Crystal & Symmetry & Method & Remark & Result \\
\hline
AcPtPuO₆ & P-31c & r2SCAN & - & electron density of states mass 19 m_e; effective density of conduction states at 300 K 2.1e+21 per cm³; distance to the next conduction band of its spin 0.00 eV; distance to the conduction bottom of the other spin 0.94 eV; hole mass 12 m_e; hole density of states mass 9.8 m_e \\
Rb₃PaO₄ & P2/c & r2SCAN & - & distance to the next valence band 0.00 eV \\
CaPd₂Al₃ & P6/mmm & r2SCAN & - & permittivity at 633 nm (ε1) -12; permittivity at 633 nm (ε2) 10 \\
ordered CoGa₀.₅Al₀.₅ & P4/mmm & r2SCAN & - & volume 11.5 Å³ per atom \\
Y₆PdBr₁₀ & P-1 & r²SCAN+rVV10 & - & elastic constant (C24) 0.2 GPa; elastic constant (C25) -1.2 GPa; elastic constant (C26) -9.4 GPa; elastic constant (C34) -10.2 GPa; elastic constant (C35) -5.8 GPa; elastic constant (C36) 1.6 GPa \\
C4H5DyN2O7S & P21/c & HSE06 & 4f levels left out & computed band gap 4.82 eV \\
Rh₂MnAl & P4/mmm & r2SCAN & - & mean Bader basin volume (Rh) 19.3 Å³; mean Bader basin volume (Mn) 10.0 Å³; mean Bader basin volume (Al) 5.6 Å³ \\
La3CoZn & C2/m & r2SCAN & - & mean Bader charge (La) 0.84 e; mean Bader charge (Co) -1.32 e; mean Bader charge (Zn) -1.19 e \\